First-principles data

Q: What does SevenNet-l3i5 (machine-learned potential) give for ZrNbCN [P3m1, No. 156]?
A: The formation energy is -1.05 eV atom⁻¹.

Task: estimate the DFT-PBE result for In2AlP3 [I-4m2].
Answer: reciprocal of the direction-averaged inverse hole effective mass 0.202 m_0

Task: estimate the DFT-PBE result for antifluorite Li2Se [Fm-3m] (-1.6% uniaxial strain along [001]).
Answer: electron effective mass m* 0.38 m_0

Q: What does AM05 give for B3 AlAs ([110] axis strained by -3.6%, remaining dimensions unchanged)?
A: The reciprocal of the direction-averaged inverse hole effective mass is 0.245 m_0, the E_strained − E_unstrained is 12.90 meV/atom and the stress along the uniaxial loading direction (positive for tension) is -5.102 GPa.